When the (100) facet of GeNi4Si3 (Pm) (Ge-terminated, with Ni beneath) is calculated with DFT (r2SCAN), the E_vac − EF is 4.81 eV. We ran DFT (r2SCAN) on the (10-10) surface of ZrRu6P4 (P-6m2) (ending in 2 Ru over P) and found that its E_vac − EF is 4.50 eV. When the (112) facet of D022 vanadium trialuminide (VAl3-terminated, with VAl3 beneath) is calculated with DFT (r2SCAN), the E_vac − EF is 4.35 eV. When the (010) facet of NbW5 (Cmmm) (NbW-terminated, with 2 W beneath) is calculated with DFT (r2SCAN), the E_vac − EF is 3.88 eV. When the (010) facet of Ga3N2Sc7 (Cmmm) (Sc-terminated, with Ga beneath) is calculated with DFT (r2SCAN), the E_vac − EF is 3.32 eV. When the (10-11) surface of NiAs-type IrSn (P63/mmc) (ending in Sn over Ir) is calculated with DFT (r2SCAN), the E_vac − EF is 4.44 eV. When the (11-20) facet of Mg3Pd2RuSn3 (P-62m) (terminated by a half-occupied layer of Sn, with 2 Mg beneath) is calculated with DFT (r2SCAN), the E_vac − EF is 3.71 eV. When the (011) surface of Ag3Sn (Imm2) (ending in Sn over Ag) is calculated with DFT (r2SCAN), the E_vac − EF is 4.37 eV. We ran DFT (r2SCAN) on the (011) surface of Mg6In5Sn (Immm) (ending in half a plane of Sn over Mg) and found that its E_vac − EF is 3.84 eV. We ran DFT (r2SCAN) on the (10-11) facet of BrCGd2 (P63/mmc) (Gd-terminated, with C beneath) and found that its E_vac − EF is 3.04 eV. When the (10-10) surface of Ag3F4 (P63/m) (ending in Ag over AgF2) is calculated with DFT (r2SCAN), the E_vac − EF is 5.98 eV. We ran DFT (r2SCAN) on the (100) surface of YCoGa (Pnma) (ending in Y over Co) and found that its E_vac − EF is 2.57 eV. When the (100) facet of AlLa3O (Pm-3m) (La2O-terminated, with LaAl beneath) is calculated with r2SCAN+rVV10, the E_vac − EF is 2.72 eV. We ran DFT (r2SCAN) on the (211) facet of Cu7LaO12 (Im-3) (O-terminated, with O and O beneath) and found that its E_vac − EF is 6.98 eV. We ran DFT (r2SCAN) on the (100) facet of half-Heusler HfRuSb (Ru-terminated, with HfSb beneath) and found that its E_vac − EF is 3.79 eV. When the (111) facet of rock salt tin monophosphide (P-terminated, with Sn beneath) is calculated with DFT (r2SCAN), the E_vac − EF is 4.94 eV. We ran DFT (r2SCAN) on the (001) facet of Au3SiSr2 (Pmm2) (terminated by a half-occupied layer of Sr, with Au beneath) and found that its E_vac − EF is 2.18 eV. When the (100) facet of Cr3Si-type AsV3 (V2As-terminated, with V beneath) is calculated with DFT (r2SCAN), the E_vac − EF is 3.98 eV. We ran DFT (r2SCAN) on the (001) facet of Co2La5 (C2/c) (Co-terminated, with La beneath) and found that its E_vac − EF is 2.79 eV. When the (101) facet of AlCu3 (I4/mmm) (Cu-terminated, with Al beneath) is calculated with DFT (r2SCAN), the E_vac − EF is 4.22 eV. When the (11-20) facet of Mo6Se8Yb (R-3) (terminated by a half-occupied layer of Se, with a half-occupied layer of Se and Mo beneath) is calculated with DFT (r2SCAN), the E_vac − EF is 5.18 eV. When the (100) surface of Zr4BN2 (Cmcm) (ending in Zr4BN2 over Zr4BN2) is calculated with DFT (r2SCAN), the E_vac − EF is 3.41 eV. When the (110) surface of Mg5In2 (Ibam) (ending in Mg over In) is calculated with DFT (r2SCAN), the E_vac − EF is 3.86 eV. We ran DFT (r2SCAN) on the (102) surface of CoNiAl2 (P4/mmm) (ending in CoNiAl2 over CoNiAl2) and found that its E_vac − EF is 4.79 eV. When the (100) facet of Heusler CuNi2Sn (terminated by 2 Ni, with CuSn beneath) is calculated with DFT (r2SCAN), the E_vac − EF is 4.57 eV. When the (20-1) facet of GeSc5Se5 (C2/m) (Sc2Se3-terminated, with Sc3GeSe2 beneath) is calculated with DFT (r2SCAN), the E_vac − EF is 3.81 eV. When the (0001) surface of ScCo3B2 (P6/mmm) (ending in ScB2 over 3 Co) is calculated with DFT (r2SCAN), the E_vac − EF is 3.58 eV. We ran DFT (r2SCAN) on the (100) facet of Ga10La2Zn (I4/mmm) (Ga10La2Zn-terminated, with Ga10La2Zn beneath) and found that its E_vac − EF is 4.09 eV. We ran DFT (r2SCAN) on the (001) facet of Al4Au3GaSr2 (P-4m2) (Sr-terminated, with Au beneath) and found that its E_vac − EF is 2.31 eV. We ran DFT (r2SCAN) on the (10-11) facet of Al2C3Hf5 (R-3m) (Al-terminated, with Hf, Hf, C, C and Hf beneath) and found that its E_vac − EF is 3.81 eV. We ran DFT (r2SCAN) on the (111) facet of spinel Ni3O4 (Ni-terminated, with Ni and 4 O beneath) and found that its E_vac − EF is 3.38 eV. When the (11-21) facet of CuInPr (P-62m) (terminated by 2 Cu, with 2 Pr beneath) is calculated with DFT (r2SCAN), the E_vac − EF is 3.24 eV.